Within rev-vdW-DF2, an ordered monolayer of the phosphonic acid C10H6F17O3P (R-PO(OH)2 → RPO3H* + H*, R = 1H,1H,2H,2H-perfluorodecyl, H* on a surface anion) on clean rutile TiO2(110) (surface density 2.09 molecules per nm², 2 in each cell) (remark: this kind of calculation missed its lab check; sensitive to the slab's thickness) is found to have a z_max(molecules) − z_max(uncoated surface), excluding H atoms of 9.3 angstrom.
Within DD-r2SCAN, a complex of a Ti substitutional on Hf and the N interstitial in m-HfO2 (total magnetic moment 0 μB for q = +3 and 1 μB for q = +2, metastable configuration at q = +2) (remark: it has rearranged away from the named sites; such barriers missed their lab check, and real ones can be far lower) is found to have a height of the crossing point above the initial-state minimum in the configuration coordinate diagram, electron capture at q = +3 of 0.92 eV and a non-radiative electron-capture barrier by Marcus theory, starting from charge state +3 of 0.86 eV.